First-principles data

formula & space group & system & theory & remark & formation energy [eV] \\
\hline
monoclinic Ag8ScZn4 & No. 12 & point defect Zn_Ag^× (14-fold site), vs. pure elements, 26 atoms/cell & hybrid DFT (HSE06) & doubtful: it includes the strain energy of another functional's geometry & -0.06 \\
tetragonal F6Li2Pt & No. 136 & point defect H_i^×, vs. pure elements, 36 atoms/cell & hybrid DFT (HSE06) & doubtful: it includes the strain energy of another functional's geometry & 0.87 \\
orthorhombic Mo3Te8Ti & No. 25 & point defect Ti_Mo^× (site 2 of 3), vs. pure elements, 24 atoms/cell & rVV10 & - & -0.60 \\
tetragonal AgBaPdSb2 & No. 129 & point defect V_Ba^×, vs. pure elements, 30 atoms/cell & r2SCAN+SOC & doubtful: it includes the strain energy of another functional's geometry & 4.30 \\
Sn2ZnO3 & Pmn21 & neutral O vacancy (next to 1 Sn and 2 Zn), 24-atom cell, from the pure elements & vdW-DF-C09 & doubtful: it includes the strain energy of another functional's geometry & 3.90 \\
Ta2NbW5 & Pmm2 & neutral W-on-Ta antisite (12-fold site), 32-atom cell, from the pure elements & hybrid DFT (HSE06) & doubtful: it includes the strain energy of another functional's geometry & -0.04 \\
monoclinic I3SbZn3 & No. 6 & point defect Zn_Sb^×, vs. pure elements, 28 atoms/cell & hybrid DFT (HSE06) & doubtful: it includes the strain energy of another functional's geometry & 2.72 \\
monoclinic Ba2O6YZr & No. 12 & point defect V_O^× (4-fold site), vs. pure elements, 30 atoms/cell & DFT (r2SCAN) & - & -0.32 \\
orthorhombic AsIn5PSb3 & No. 44 & point defect V_In^× (site 3 of 5), vs. pure elements, 30 atoms/cell & hybrid DFT (HSE06) & doubtful: it includes the strain energy of another functional's geometry & 3.10 \\
Mg2Sc2Au3Zn & P-4m2 & neutral Au-on-Zn antisite, 32-atom cell, from the pure elements & BEEF-vdW & doubtful: it includes the strain energy of another functional's geometry & -0.71 \\
monoclinic BaO5Se2 & No. 15 & point defect V_O^× (site 3 of 3), vs. pure elements, 32 atoms/cell & rVV10 & - & 2.47 \\
orthorhombic CaS5Sn2 & No. 59 & point defect Sn_i^×, vs. pure elements, 32 atoms/cell & PBEsol+D3(BJ) & doubtful: it includes the strain energy of another functional's geometry & -1.10 \\
monoclinic Cd5Se4Te2Zn & No. 8 & point defect V_Se^× (site 1 of 4), vs. pure elements, 36 atoms/cell & hybrid DFT (HSE06) & - & 3.10 \\
triclinic Ga5In2Sb7 & No. 1 & point defect Ga_In^× (site 1 of 2), vs. pure elements, 28 atoms/cell & AM05 & doubtful: it includes the strain energy of another functional's geometry & -0.13 \\
orthorhombic MoNbS8W2 & No. 44 & point defect Mo_W^×, vs. pure elements, 24 atoms/cell & rVV10 & - & -0.23 \\
trigonal Al6InN8Sc & No. 156 & point defect V_Al^× (site 3 of 6), vs. pure elements, 48 atoms/cell & hybrid DFT (HSE06) & doubtful: it includes the strain energy of another functional's geometry & 9.46 \\
monoclinic Cu3Ni8 & No. 12 & point defect N_i^×, supercell size: 33 atoms, chemical potential limit: Ni-rich & DFT (r2SCAN) & - & 0.63 \\
triclinic As3GaIn4P2 & No. 1 & point defect Ga_P^× (next to 2 Ga and 2 In), vs. pure elements, 30 atoms/cell & DFT (LDA) & doubtful: it includes the strain energy of another functional's geometry & 1.58 \\
Ba2AuCu3As4 & P-4m2 & neutral As vacancy (site 2 of 3), 40-atom cell, from the pure elements & r2SCAN+SOC & doubtful: it includes the strain energy of another functional's geometry & 0.83 \\
trigonal Hf4Se5Te5Zr & No. 156 & point defect V_Hf^× (site 2 of 4), vs. pure elements, 45 atoms/cell & PET-OMAD-S (machine-learned potential) & doubtful: it includes the strain energy of another functional's geometry & 4.56 \\
cubic MnMoVW & No. 216 & neutral vanadium-on-manganese antisite defect, vs. pure elements, 32 atoms/cell & SOGGA & doubtful: the cells may be in different spin or electronic states, so their differences needn't come from the stated change & -0.18 \\
tetragonal La2Ni4P3 & No. 119 & point defect V_P^× (6-fold site), vs. pure elements, 36 atoms/cell & MACE-MPA-0 (machine-learned potential) & - & 2.67 \\
SrAlNbO5 & C2/c & neutral Al vacancy, 32-atom cell, from the pure elements & hybrid DFT (HSE06) & doubtful & 12.80 \\
rhombohedral AlAs4In3 & No. 166 & point defect Al_In^× (site 1 of 2), vs. pure elements, 32 atoms/cell & PET-OMAD-S (machine-learned potential) & - & -0.19 \\
orthorhombic Rh2SnY5 & No. 69 & point defect V_Sn^×, vs. pure elements, 32 atoms/cell & DFT-PBEsol & - & 2.65 \\
Au3Ag2In3 & C2/m & neutral Ag interstitial, 24-atom cell, from the pure elements & OFR2 & doubtful: it includes the strain energy of another functional's geometry & 0.48 \\
NiAgIn4 & P4/mmm & neutral In vacancy, 24-atom cell, from the pure elements & hybrid DFT (HSE06) & doubtful: it includes the strain energy of another functional's geometry & 1.25 \\
monoclinic CaRhZn & No. 12 & point defect Rh_Zn^×, vs. pure elements, 36 atoms/cell & N12 & doubtful: it includes the strain energy of another functional's geometry & 0.07 \\
hexagonal N4NbTiZr2 & No. 187 & point defect Zr_Nb^×, vs. pure elements, 72 atoms/cell & DFT-PBEsol & - & -1.12 \\
ScBi3Sb2Te9 & P3m1 & neutral Cu interstitial, 45-atom cell, from the pure elements & HSE06+D3(BJ) & doubtful: it includes the strain energy of another functional's geometry & 0.58 \\
Ca2SnBi4 & I4/mmm & neutral Bi vacancy, 28-atom cell, from the pure elements & DFT (LDA) & doubtful: it includes the strain energy of another functional's geometry & 1.15 \\
cubic H6K2Si & No. 225 & point defect F_i^×, vs. pure elements, 36 atoms/cell & SevenNet-0 (machine-learned potential) & - & -3.41 \\